Q: What does r²SCAN+SOC give for AuCu (space group Pm-3m, No. 221)?
A: The average DOS within approximately ±0.2 eV of the Fermi level is 0.296 states/eV per atom and the Fermi-surface average of v_F is 10.94 10⁵ m/s.

Task: estimate the DFT (PBEsol) result for the (11-20) surface of In5AsSb4 (space group R-3m) (4.2 Å film).
Answer: average DOS within approximately ±0.2 eV of the Fermi level 0.269 states/eV per atom

Task: estimate the HSE06+D3(BJ) result for a sheet of TaSn3SSe7 (space group Pm) (1 layer).
Answer: average DOS within approximately ±0.2 eV of the Fermi level 0.114 states/eV per atom

Q: What does HSE03 give for the (110) surface plane of Co2Pt2NiAl (space group P4mm, No. 99) (3.8 Å film)?
A: The average DOS within approximately ±0.2 eV of the Fermi level is 0.296 states/eV per atom and the largest atomic spin magnetic moment is 2.586 μ_B.

Q: What does AM05 give for the (010) surface plane of Ti2ZnGe3 (space group Amm2, No. 38) (7.3 Å film) (remark: doubtful: the cells may differ in a second way, such as a distortion that only some of them made, so their differences needn't come from the stated change)?
A: The average DOS within approximately ±0.2 eV of the Fermi level is 0.684 states/eV per atom.

Task: estimate the r2SCAN meta-GGA result for Mg3ZnIn (space group C2/m, No. 12) (remark: doubtful).
Answer: average DOS within approximately ±0.2 eV of the Fermi level 0.316 states/eV per atom

Task: estimate the r2SCAN meta-GGA result for the (100) surface plane of MgFe4Sn6 (space group I-42m, No. 121) (9.8 Å film).
Answer: average DOS within approximately ±0.2 eV of the Fermi level 0.442 states/eV per atom and largest atomic spin magnetic moment 2.891 μ_B

Q: What does r²SCAN+rVV10 give for the (110) surface plane of NbPd3Zn2 (space group P4/mmm, No. 123) (8.0 Å film)?
A: The average DOS within approximately ±0.2 eV of the Fermi level is 0.530 states/eV per atom.

Q: What does DFT (PBEsol) give for the (11-20) surface plane of Mn4GaC2As (space group P-6m2, No. 187) (5.8 Å film)?
A: The average DOS within approximately ±0.2 eV of the Fermi level is 0.697 states/eV per atom, the spin polarization near the Fermi level is -30.43 % and the largest atomic spin magnetic moment is 2.114 μ_B.

Task: estimate the WC result for BaPdGe2 (space group R-3m).
Answer: average DOS within approximately ±0.2 eV of the Fermi level 0.357 states/eV per atom and Fermi-surface average of v_F 5.707 10⁵ m/s

Q: What does DFT (PBEsol) give for Y2ScGe2 (space group P4/mbm)?
A: The average DOS within approximately ±0.2 eV of the Fermi level is 0.769 states/eV per atom, the shear modulus (VRH average) is 57.27 GPa, the Young's modulus (Voigt–Reuss–Hill average) is 140.1 GPa, the second-order elastic constant C11 is 167.2 GPa, the second-order elastic constant C12 is 38.42 GPa and the second-order elastic constant C13 is 51.17 GPa.

Q: What does r2SCAN meta-GGA give for the (11-20) surface plane of MoPd3 (space group R-3m, No. 166) (6.9 Å film)?
A: The average DOS within approximately ±0.2 eV of the Fermi level is 1.065 states/eV per atom.